With ωB97M-V/SMD//B3LYP-D4, we obtain for SiF3–OSi(OSiH3)3 + H3O⁺(aq) (Si–O acid hydrolysis, SiO2 cluster model) (3 additional explicit H₂O, etchant at 1 mol L⁻¹, associative reaction path) (remark: this method missed its lab check; probably too high, as the hydronium must stay beside the bond) a ΔG‡ component at 25 °C from the electronic energy in vacuum of 80.1 kJ mol⁻¹, a ΔΔG‡_solv (continuum model, 25 °C) of -100.4 kJ mol⁻¹, a ZPE part of the Gibbs barrier (25 °C) of 16.1 kJ mol⁻¹, a thermal enthalpy contribution to the Gibbs free energy of activation at 25 °C of -8.0 kJ mol⁻¹ and a −TΔS contribution to ΔG‡ at 25 °C of 76.2 kJ mol⁻¹.
With r²SCAN on HSE06 geometries, we obtain for Al on the Ti site in tetragonal O3SrTi (I4/mcm) (charge 0, spin 1/2, about C1 symmetry, nucleus: O with 1 Al at 1.90 Å, 1 Ti at 1.96 Å and 4 Sr at 2.75 to 2.78 Å, 2.61 Å from the atom with the most spin) (remark: this charge is never the stable one; some of the distortion may be the host's own) a Voronoi atomic spin population ρ of 0.116 electrons.